DFT (r2SCAN) gives NaI3O8 (No. 81) an average vibrational frequency of the sodium atoms of 163 1/cm, an average vibrational frequency of the iodine atoms of 189 1/cm and an average vibrational frequency of the oxygen atoms of 401 1/cm.
DFT (r2SCAN) gives Sc3PbC (No. 221) an average vibrational frequency of the scandium atoms of 216 1/cm, an average vibrational frequency of the lead atoms of 85 1/cm and an average vibrational frequency of the carbon atoms of 489 1/cm.
r2SCAN+rVV10 predicts that C3H3F3NNaO3S (Pnma) has an average vibrational frequency of the sodium atoms of 181 1/cm, an average vibrational frequency of the carbon atoms of 817 1/cm, an average vibrational frequency of the oxygen atoms of 499 1/cm, an average vibrational frequency of the nitrogen atoms of 523 1/cm, an average vibrational frequency of the hydrogen atoms of 1607 1/cm and an average vibrational frequency of the sulfur atoms of 671 1/cm.
r2SCAN+rVV10 predicts that SnSO4 (No. 62) has an average vibrational frequency of the tin atoms of 101 1/cm, an average vibrational frequency of the sulfur atoms of 669 1/cm and an average vibrational frequency of the oxygen atoms of 490 1/cm.
DFT (r2SCAN) gives Rb3K3HgF8 (R-3m) an average vibrational frequency of the rubidium atoms of 86 1/cm, an average vibrational frequency of the potassium atoms of 133 1/cm, an average vibrational frequency of the mercury atoms of 84 1/cm and an average vibrational frequency of the fluorine atoms of 197 1/cm.
r2SCAN+rVV10 gives SbS2 (No. 12) an average vibrational frequency of the antimony atoms of 103 1/cm and an average vibrational frequency of the sulfur atoms of 228 1/cm.
DFT (r2SCAN) gives YAgCr2O8 (No. 82) an average vibrational frequency of the silver atoms of 88 1/cm, an average vibrational frequency of the yttrium atoms of 153 1/cm, an average vibrational frequency of the chromium atoms of 434 1/cm and an average vibrational frequency of the oxygen atoms of 435 1/cm.
r2SCAN+rVV10 predicts that Sb4Se3S3 (No. 11) has an average vibrational frequency of the antimony atoms of 102 1/cm, an average vibrational frequency of the selenium atoms of 133 1/cm and an average vibrational frequency of the sulfur atoms of 206 1/cm.
DFT (r2SCAN) gives Ga3AlN4 (No. 6) an average vibrational frequency of the gallium atoms of 244 1/cm, an average vibrational frequency of the aluminum atoms of 431 1/cm and an average vibrational frequency of the nitrogen atoms of 606 1/cm.
r2SCAN+U predicts that Mg3Fe2O7 (No. 36) has an average vibrational frequency of the magnesium atoms of 301 1/cm, an average vibrational frequency of the iron atoms of 297 1/cm and an average vibrational frequency of the oxygen atoms of 427 1/cm.
r2SCAN+rVV10 predicts that Mg3TeSe2 (No. 9) has an average vibrational frequency of the magnesium atoms of 242 1/cm, an average vibrational frequency of the tellurium atoms of 97 1/cm and an average vibrational frequency of the selenium atoms of 133 1/cm.
DFT (r2SCAN) gives monoclinic 6H-perovskite Ba3CaIr2O9 an average vibrational frequency of the barium atoms of 82 1/cm, an average vibrational frequency of the calcium atoms of 270 1/cm, an average vibrational frequency of the iridium atoms of 201 1/cm and an average vibrational frequency of the oxygen atoms of 382 1/cm.